Simulation summary

Formula  Theory  Remark  Hole barrier [eV]
amorphous Sr0.6Hf0.4O1.4–GaN interface  r2SCAN with hybrid band edges  a learned potential made the glass  0.689
Sr3Co deposited on amorphous Al2O3  r2SCAN with HSE06 band edges  a learned potential made the glass; doubtful  5.146
Ta3Mo deposited on amorphous HfO2  r2SCAN with HSE06 band edges  a learned potential made the glass; doubtful  4.116
AlB2-type YSi2(10-10)/tetragonal Bi2O2Se(103) Schottky contact  r2SCAN+rVV10 with HSE06 band edges  this method failed a lab check: a barrier's change between two metals on one substrate  0.95
crystalline NbTa deposited on amorphous Al2O3, with 7 interfacial O atoms per nm²  r2SCAN with HSE06 band edges  a learned potential made the glass; doubtful  4.06
crystalline MoTc on amorphous HfO2  r2SCAN with HSE06 band edges  a learned potential made the glass; doubtful  4.047
crystalline Zr3TaN4 deposited on amorphous ZrO2, with 4.5 interfacial O atoms per nm²  r2SCAN with HSE06 band edges  a learned potential made the glass; doubtful  3.764
AlHf on amorphous SiO2  r2SCAN with HSE06 band edges  a learned potential made the glass; doubtful  5.301
crystalline W3ZrN4 deposited on amorphous ZrO2, with 7 interfacial O atoms per nm²  r2SCAN with HSE06 band edges  a learned potential made the glass; doubtful  3.101
largely disordered CuHf deposited on amorphous ZrO2, with 2 interfacial O atoms per nm²  r2SCAN with HSE06 band edges  a learned potential made the glass; doubtful  4.225
Ir3Fe deposited on amorphous ZrO2  r2SCAN with HSE06 band edges  a learned potential made the glass; doubtful  3.17
Au3Ba deposited on amorphous Al2O3  r2SCAN with HSE06 band edges  a learned potential made the glass; doubtful  4.913
amorphous P0.9Al0.1O2.4–GaN interface  r2SCAN with hybrid band edges  a learned potential made the glass  1.032
crystalline Mo3ScN4 deposited on amorphous Al2O3  r2SCAN with HSE06 band edges  a learned potential made the glass; doubtful  4.633
Mo3Ni deposited on amorphous HfSiO4  r2SCAN with HSE06 band edges  a learned potential made the glass; doubtful  4.42
amorphous Si0.9Be0.1O1.9–4H-SiC interface  r2SCAN with hybrid band edges  a learned potential made the glass  3.468
P21212 Pd7Se4(010) on R-3m Bi2Se3(0001)  r2SCAN+rVV10 with HSE06 band edges  this method failed a lab check: a barrier's change between two metals on one substrate  0.83
BiPd deposited on amorphous HfO2  r2SCAN with HSE06 band edges  a learned potential made the glass; doubtful  3.454
SbZr deposited on amorphous SiO2  r2SCAN with HSE06 band edges  a learned potential made the glass; doubtful  5.087
crystalline Ru3Pt deposited on amorphous ZrO2, with 4.5 interfacial O atoms per nm²  r2SCAN with HSE06 band edges  a learned potential made the glass; doubtful  2.696
crystalline Ru3Ni deposited on amorphous ZrO2, with 7 interfacial O atoms per nm²  r2SCAN with HSE06 band edges  a learned potential made the glass; doubtful  2.559
crystalline MoNbN2 deposited on amorphous ZrO2, with 7 interfacial O atoms per nm²  r2SCAN with HSE06 band edges  a learned potential made the glass; doubtful  2.782
largely disordered AlTl on amorphous ZrO2  r2SCAN with HSE06 band edges  a learned potential made the glass; doubtful  4.275
crystalline NiRu deposited on amorphous HfSiO4, with 2 interfacial O atoms per nm²  r2SCAN with HSE06 band edges  a learned potential made the glass; doubtful  3.455